Computed values

crystal	system	method	remark	Hf 4f XPS chemical shift from the mean line inside the monoclinic HfO2 layer of the defect-free stack [eV]	initial-state contribution to the Hf 4f core-level shift relative to the average line inside defect-free monoclinic HfO2 [eV]	final-state (screening) contribution to the Hf 4f binding-energy shift with respect to the mean peak position inside the monoclinic HfO2 without the defect [eV]
monoclinic HfO2(001) on amorphous SiO2	Hf atom (bonded to 5 O at 2.00 to 2.63 Å and 1 Hf at 3.24 Å; 1.7 Å from the defect's centre; 1.1 Å into the monoclinic HfO2 from the interface) at an O vacancy (charge 0; 0.7 Å into the monoclinic HfO2 from the interface) in a stack	PBEsol ΔSCF on HSE06 geometries	atoms' shifts narrowly missed their lab check; one small model of the interface; the frozen core made Hf's shifts 21% too large in test molecules	-0.50	-0.17	-0.33